DFT results

When hexagonal NiSe (P6_3/mmc) is calculated with PBEsol, the crystal density is 7.747 g/cm3, the average nearest-neighbor distance is 2.465 Å, the a-axis lattice constant is 3.652 Å, the cell length c is 5.109 Å and the mean bond length between the Ni site and its 6 nearest neighbours is 2.465 Å. Measurements on it find a density of 7.2 g/cm³ (hexagonal, 298 K) and a = 3.652, c = 5.347 Å (B8_1).
We ran PBE on Ga2ZrWO8 (Amm2) and found that its crystal density is 4.021 g/cm3, its average nearest-neighbor distance is 1.818 Å, its a-axis lattice constant is 8.270 Å, its cell parameter along the b axis is 6.221 Å, its cell length c is 8.710 Å and its mean bond length between the Ga site and its 6 nearest neighbours is 2.261 Å.
When Se (P3_221) is calculated with r²SCAN+D3(BJ), the crystal density is 4.606 g/cm3, the average nearest-neighbor distance is 2.352 Å, the cell length c is 4.859 Å and the mean bond length between the Se site and its 2 nearest neighbours is 2.352 Å. Measurements on Se (phase not stated) find a density of 4.79 g/cm³ (given as specific gravity).
When WRuN2 (P3m1) is calculated with PBEsol, the crystal density is 11.66 g/cm3, the average nearest-neighbor distance is 2.004 Å, the a-axis lattice constant is 2.836 Å, the cell length c is 6.398 Å and the mean bond length between the Ru site and its 4 nearest neighbours is 1.991 Å.
When Lu2S2Se (P-3m1) is calculated with PBE+D3(BJ), the crystal density is 5.428 g/cm3, the average nearest-neighbor distance is 2.550 Å, the a-axis lattice constant is 4.173 Å, the cell length c is 10.00 Å and the mean bond length between the Lu site and its 4 nearest neighbours is 2.567 Å.
We ran PBEsol on Ru4GeSi3 (Pm) and found that its crystal density is 8.547 g/cm3, its average nearest-neighbor distance is 2.444 Å, its a-axis lattice constant is 5.795 Å, its cell parameter along the b axis is 2.957 Å, its cell length c is 6.362 Å and its lattice angle β of the conventional cell is 90.29 °.
We ran r²SCAN+D3(BJ) on BiSe2 (C2/m) and found that its crystal density is 7.301 g/cm3, its average nearest-neighbor distance is 2.606 Å, its a-axis lattice constant is 16.74 Å, its cell parameter along the b axis is 4.162 Å, its cell length c is 12.09 Å and its lattice angle β of the conventional cell is 127.6 °.
We ran r2SCAN on A15 Nb3Al (Pm-3n) ((110) biaxial strain, ε = -1%) and found that its crystal density is 7.341 g/cm3, its average nearest-neighbor distance is 2.650 Å, its shortest bond length from Nb to its first coordination sphere is 2.564 Å, its maximum distance from Nb to its first-shell neighbors is 3.251 Å and its (110) out-of-plane strain is 1.521 %. In the lab, unstrained Nb3Al (Pm-3n) shows a density of 7.29 g/cm³.
We ran PBE on GaSc3N4 (Cmmm) and found that its crystal density is 4.869 g/cm3, its average nearest-neighbor distance is 2.203 Å, its a-axis lattice constant is 6.241 Å, its cell parameter along the b axis is 9.043 Å, its cell length c is 3.150 Å and its mean bond length between the Ga site and its 6 nearest neighbours is 2.221 Å.
We ran PBE on RuNiCo (Imm2) and found that its crystal density is 10.36 g/cm3, its average nearest-neighbor distance is 2.511 Å, its a-axis lattice constant is 2.588 Å, its cell parameter along the b axis is 3.576 Å, its cell length c is 7.573 Å and its mean bond length between the Ni site and its 12 nearest neighbours is 2.549 Å.
When LiAgCO3 (P1) (P1 order with 50% unlike pairs) is calculated with PBEsol, the crystal density is 4.152 g/cm3, the average nearest-neighbor distance is 1.541 Å, the a-axis lattice constant is 5.258 Å, the cell parameter along the b axis is 6.159 Å and the cell length c is 9.264 Å.
When rock salt HfC ((001) biaxial strain, ε = -0.5%) is calculated with PBEsol, the crystal density is 13.06 g/cm3, the average nearest-neighbor distance is 2.291 Å, the shortest bond length from Hf to its first coordination sphere is 2.291 Å, the maximum distance from Hf to its first-shell neighbors is 2.307 Å and the (001) out-of-plane strain is 0.198 %. In the lab, unstrained HfC (Fm-3m) shows a density of 12.6 g/cm³ (298 K).
When Mg5HgS6 (P3m1) is calculated with r2SCAN, the crystal density is 3.075 g/cm3, the average nearest-neighbor distance is 2.459 Å, the a-axis lattice constant is 4.051 Å, the cell length c is 19.55 Å and the mean bond length between the Mg site and its 4 nearest neighbours is 2.455 Å.
When SnZnO2 (R-3m) is calculated with r2SCAN, the crystal density is 7.189 g/cm3, the average nearest-neighbor distance is 2.283 Å, the a-axis lattice constant is 3.178 Å, the cell length c is 34.23 Å and the mean bond length between the Sn site and its 6 nearest neighbours is 2.496 Å.
When GeScInS4 (R3m) is calculated with rVV10, the crystal density is 3.774 g/cm3, the average nearest-neighbor distance is 2.551 Å, the a-axis lattice constant is 3.781 Å, the cell length c is 38.45 Å and the mean bond length between the In site and its 3 nearest neighbours is 2.520 Å.
We ran PBE on TaVN2 (Pmm2) and found that its crystal density is 10.90 g/cm3, its average nearest-neighbor distance is 2.151 Å, its a-axis lattice constant is 2.794 Å, its cell parameter along the b axis is 2.874 Å, its cell length c is 4.931 Å and its mean bond length between the V site and its 6 nearest neighbours is 2.147 Å.
When ScGaN2 (P4/mmm) is calculated with PBEsol, the crystal density is 5.658 g/cm3, the average nearest-neighbor distance is 2.182 Å, the a-axis lattice constant is 3.086 Å, the cell length c is 4.398 Å and the mean bond length between the Ga site and its 6 nearest neighbours is 2.188 Å.
When SiC (R3m) is calculated with PBEsol, the crystal density is 3.177 g/cm3, the average nearest-neighbor distance is 1.819 Å, the a-axis lattice constant is 2.869 Å, the cell length c is 35.28 Å and the mean bond length between the C site and its 4 nearest neighbours is 1.756 Å. Experiment gives SiC (α (hexagonal), P63mc) a density of 3.217 g/cm³.
We ran PBEsol on Ru2CoNi (P3m1) and found that its crystal density is 11.00 g/cm3, its average nearest-neighbor distance is 2.492 Å, its a-axis lattice constant is 2.625 Å, its cell length c is 8.093 Å and its mean bond length between the Ru site and its 12 nearest neighbours is 2.595 Å.
We ran rev-vdW-DF2 on Ge5S3Se7 (P3m1) and found that its crystal density is 5.084 g/cm3, its average nearest-neighbor distance is 2.533 Å, its a-axis lattice constant is 3.563 Å and its mean bond length between the Ge site and its 6 nearest neighbours is 2.542 Å.
When Li6CSe (R-3m) is calculated with PBEsol, the crystal density is 2.384 g/cm3, the average nearest-neighbor distance is 2.183 Å, the a-axis lattice constant is 4.010 Å, the cell length c is 19.90 Å and the average distance from the Li site to its first coordination shell is 2.331 Å.
When Lu2AsBi (R-3m) is calculated with PBEsol, the crystal density is 10.41 g/cm3, the average nearest-neighbor distance is 2.888 Å, the a-axis lattice constant is 4.118 Å, the cell length c is 20.65 Å and the mean bond length between the As site and its 6 nearest neighbours is 2.837 Å.
We ran PBE on CSi4 (Cm) and found that its crystal density is 2.628 g/cm3, its average nearest-neighbor distance is 2.046 Å, its a-axis lattice constant is 11.89 Å, its cell parameter along the b axis is 3.499 Å, its cell length c is 8.695 Å and its lattice angle β of the conventional cell is 119.7 °.
We ran PBE on Al2AsSb (R3m) and found that its crystal density is 3.890 g/cm3, its average nearest-neighbor distance is 2.540 Å, its a-axis lattice constant is 4.226 Å, its cell length c is 20.75 Å and its mean bond length between the Al site and its 4 nearest neighbours is 2.592 Å.
We ran PBEsol on Ta2HfSi6 (C222) and found that its crystal density is 8.866 g/cm3, its average nearest-neighbor distance is 2.586 Å, its a-axis lattice constant is 4.823 Å, its cell parameter along the b axis is 8.301 Å, its cell length c is 6.633 Å and its mean bond length between the Hf site and its 10 nearest neighbours is 2.724 Å.
We ran PBEsol on CuAl2 (Cmcm) and found that its crystal density is 4.554 g/cm3, its average nearest-neighbor distance is 2.671 Å, its a-axis lattice constant is 3.778 Å, its cell parameter along the b axis is 11.67 Å, its cell length c is 3.889 Å and its mean bond length between the Cu site and its 12 nearest neighbours is 2.718 Å. In experiments on CuAl2 (khatyrkite, I4/mcm), the density is 4.42 g/cm³ (calculated from X-ray cell, natural crystal with minor Zn).
We ran r2SCAN on Ga3N2As (P3m1) and found that its crystal density is 5.850 g/cm3, its average nearest-neighbor distance is 2.030 Å, its a-axis lattice constant is 3.439 Å, its cell length c is 8.652 Å and its mean bond length between the N site and its 4 nearest neighbours is 2.036 Å.
When AgAu2Sn (F-43m) is calculated with PBEsol, the crystal density is 13.89 g/cm3, the average nearest-neighbor distance is 2.888 Å, the a-axis lattice constant is 6.671 Å and the mean bond length between the Sn site and its 8 nearest neighbours is 2.888 Å.
When SnBrI (P3m1) is calculated with rev-vdW-DF2, the crystal density is 4.838 g/cm3, the average nearest-neighbor distance is 3.080 Å, the a-axis lattice constant is 4.410 Å, the cell length c is 6.633 Å and the mean bond length between the Sn site and its 6 nearest neighbours is 3.107 Å.
When Sn5Si3 (P-43m) is calculated with PBEsol, the crystal density is 4.886 g/cm3, the average nearest-neighbor distance is 2.639 Å, the a-axis lattice constant is 6.130 Å and the mean bond length between the Si site and its 4 nearest neighbours is 2.621 Å.
When GeSb2Se4 (R3m) is calculated with r²SCAN+rVV10, the crystal density is 5.784 g/cm3, the average nearest-neighbor distance is 2.766 Å, the a-axis lattice constant is 3.985 Å, the cell length c is 39.58 Å and the average distance from the Se site to its first coordination shell is 2.892 Å.
We ran PBE on LiBiO3 (R-3) and found that its crystal density is 6.716 g/cm3, its average nearest-neighbor distance is 2.116 Å, its a-axis lattice constant is 5.534 Å, its cell length c is 14.76 Å and its mean bond length between the Bi site and its 3 nearest neighbours is 2.121 Å.